According to r²SCAN+rVV10, AgTeAt in C2/m has a hole effective mass along the b axis of 0.72 m₀, a m* of holes at 19° from the normal to (100) of 0.81 m₀ and a hole effective mass at 19 degrees from the crystallographic c direction of 2.3 m₀.

At the r²SCAN+rVV10 level, Na3PmTb2Te6 in C2/m shows a hole effective mass along the a axis of 0.39 m₀, a hole effective mass along the b axis of 0.39 m₀ and an out-of-plane hole effective mass (⊥ ab) of 2.2 m₀.

According to DFT-r2SCAN, Sr3La2UN6 in C2/m has a hole effective mass along the b axis of 1.5 m₀, an effective hole mass along a direction 2° from the a axis of 1.6 m₀ and a hole effective mass at 2° from the normal to the ab plane of 2.3 m₀.

According to r²SCAN+rVV10, IrI2Br in C2/m has an effective hole mass along a direction 9° from the a axis of 1.8 m₀, a hole effective mass along the b axis of 1.9 m₀ and a hole effective mass at 9° from the normal to the ab plane of 3.4 m₀.

According to r²SCAN+rVV10, Tl4ErY3S8 in R-3m has an ab-plane hole mass of 0.61 m₀ and a m_h* (∥ c) of 0.20 m₀.

According to DFT-r2SCAN, SrScPO in Pmc21 has a hole effective mass along the b axis of 0.56 m₀, a hole effective mass along the a axis of 0.78 m₀ and a m_h* (∥ c) of 0.82 m₀.

According to DFT-r2SCAN, KCuPO4·H2O in P21/c has a hole effective mass along the b axis of 12 m₀ and a m_h* (∥ c) of 12 m₀.

At the r²SCAN+rVV10 level, Mo3Se2S4 in P3m1 shows an ab-plane hole mass of 0.80 m₀ and a m_h* (∥ c) of 2.4 m₀.

At the r²SCAN+rVV10 level, K2Mn3Te4 in Ibam shows a m_h* (∥ c) of 1.2 m₀, a hole effective mass along the b axis of 2.3 m₀ and a hole effective mass along the a axis of 2.4 m₀.

At the r²SCAN+U level, Cd2FeNpO6 in P-1 shows an effective mass of holes in a direction inclined at 15° to [110] of 2.5 m₀, an effective mass of holes in a direction inclined at 16° to [101] of 5.4 m₀ and a hole effective mass along [011] of 13 m₀.

At the r²SCAN+rVV10 level, TlSmSnBr6 in P312 shows an ab-plane hole mass of 1.7 m₀ and a m_h* (∥ c) of 3.4 m₀.

According to r²SCAN+U, TlNiF6 in P-1 has an effective mass of holes in a direction inclined at 5° to [1−11] of 1.1 m₀, an effective mass of holes in a direction inclined at 22° to [1−1−1] of 3.0 m₀ and an effective mass of holes in a direction inclined at 17° to [110] of 4.2 m₀.

According to r²SCAN+U, Ca(VO)2(PO4)2·4H2O in P1 has an effective hole mass along a direction 14° from the a axis of 3.8 m₀ and an effective mass of holes at 15° to the b-axis of 4.5 m₀.

According to DFT-r2SCAN, CsLiZnS2 in I-4m2 has an ab-plane hole mass of 1.6 m₀ and a m_h* (∥ c) of 3.7 m₀.

According to DFT-r2SCAN, Na3Sc2InSe6 in C2/m has a hole effective mass along the b axis of 0.64 m₀, a hole effective mass along the a axis of 0.64 m₀ and an out-of-plane hole effective mass (⊥ ab) of 5.1 m₀.

At the r²SCAN+U level, SrMnTeO6 in P312 shows an ab-plane hole mass of 18 m₀ and a m_h* (∥ c) of 22 m₀.

At the DFT-r2SCAN level, Gd3BiO3 in C2/m shows a hole effective mass along the b axis of 0.12 m₀, a hole effective mass at 24° from the normal to the ab plane of 3.2 m₀ and an effective hole mass along a direction 24° from the a axis of 8.8 m₀.

According to DFT-r2SCAN, scheelite-type potassium periodate has an ab-plane hole mass of 13 m₀ and a m_h* (∥ c) of 17 m₀.

According to r²SCAN+rVV10, Ag2TeSe2S in Cc has an effective mass of holes in a direction inclined at 3° to [101] of 0.32 m₀, a hole effective mass along the b axis of 0.77 m₀ and a hole effective mass along [10−1] of 0.94 m₀.

According to r²SCAN+rVV10, C7H12Ag3N3O6S in P-1 has a hole effective mass along the b axis of 1.1 m₀ and an effective hole mass along a direction 9° from the a axis of 7.9 m₀.

According to r²SCAN+rVV10, CsCdRhBr6 in P312 has an ab-plane hole mass of 7.7 m₀ and a m_h* (∥ c) of 14 m₀.

At the r²SCAN+rVV10 level, C26H26Br2N4O2 in P-1 shows an effective hole mass along a direction 2° from the a axis of 2.4 m₀ and an effective mass of holes at 7° to the b-axis of 44 m₀.

At the r²SCAN+rVV10 level, CsUTaS6 in P312 shows an ab-plane hole mass of 1.7 m₀ and a m_h* (∥ c) of 1.6 m₀.

According to DFT-r2SCAN, K4OsO4 in C2/m has an effective mass of holes in a direction inclined at 23° to [101] of 31 m₀, a hole effective mass along the b axis of 34 m₀ and a hole effective mass along [10−1] of 44 m₀.